magnesium zirconium trioxide (MgZrO3) (R3c), carriers: electrons; DFT-HSE06; minimum direct CB1–CB2 splitting near the CBM (HSE06, up to 5 eV) 0.03 eV